InSbO₂F₄ in P2/c, monoclinic
functional: r2SCAN+rVV10
bulk modulus: 62 GPa

Na3V5O14 in P1
functional: r²SCAN
volume: 15.0 Å³ per atom

(102̄) Dy₈Si₈O₂₇ surface in P2/m, monoclinic
functional: r²SCAN
surface energy: 1.50 J/m²

orthorhombic CaGeO₃ perovskite, neutral O vacancy (V_{O})
functional: HSE06
change of the net moment by a vacancy: 0.00 μB

(011) Cu(HSO₄)₂ surface in P2₁/c, monoclinic
functional: r2SCAN+U+rVV10
ionization energy: 8.73 eV

Ti3Pt in Pm-3n, (211) surface
functional: r²SCAN
surface energy: 2.18 J/m²

LaGdAl₂O₆ in R32, rhombohedral
functional: HSE06
calculated least direct gap: 5.89 eV

CsInSe2 in P2/m, no spin
functional: r2SCAN+rVV10
calculated least direct gap: 1.35 eV